Calculated properties

At the r2SCAN meta-GGA level, La2Pt4AlGe3 in P-4m2 shows a quadrupole coupling size (Al) of 5.33 MHz and a highest NQR line (Al) of 1.60 MHz.
At the r2SCAN meta-GGA level, EuPtGa in Pnma, #62 shows a quadrupole coupling size (Ga) of 16.0 MHz and a highest NQR line (Ga) of 8.62 MHz.
At the r2SCAN+rVV10 level, Rb2KBi in P63/mmc, #194 shows a quadrupole coupling size (K) of 5.07 MHz, a highest NQR line (K) of 2.53 MHz, a field gradient Vzz (Bi) of 6.77 ×10²¹ V/m², a field gradient's asymmetry (Bi) of 0.00, a quadrupole coupling size (Bi) of 69.0 MHz and a highest NQR line (Bi) of 11.5 MHz.
At the r2SCAN meta-GGA level, ordered Rb0.5Na0.5Hg2 in P6/mmm, #191 shows a quadrupole coupling size (Na) of 1.82 MHz and a highest NQR line (Na) of 0.910 MHz.
At the r2SCAN meta-GGA level, Na2NbF7 in C2/c shows a quadrupole coupling size (Nb) of 45.4 MHz and a highest NQR line (Nb) of 7.06 MHz.
According to r2SCAN meta-GGA, NbRuRhGa in I-4m2, #119 has a quadrupole coupling size (Ru) of 30.0 MHz, a highest NQR line (Ru) of 9.00 MHz, a field gradient Vzz (Rh) of 2.11 ×10²¹ V/m², a field gradient's asymmetry (Rh) of 0.00, a field gradient Vzz (Ga) of 1.10 ×10²¹ V/m² and a field gradient's asymmetry (Ga) of 0.00.
According to r2SCAN meta-GGA, Sr2Au3GaAl4 in P-4m2 has a quadrupole coupling size (Ga) of 29.2 MHz and a highest NQR line (Ga) of 14.6 MHz.
At the r2SCAN+U+rVV10 level, K2InCrBr6 in P21/c, #14 shows a quadrupole coupling size (In) of 25.1 MHz, a highest NQR line (In) of 4.15 MHz, a field gradient Vzz (Cr) of -0.41 ×10²¹ V/m², a field gradient's asymmetry (Cr) of 0.45, a quadrupole coupling size (Cr) of 1.49 MHz and a highest NQR line (Cr) of 0.768 MHz.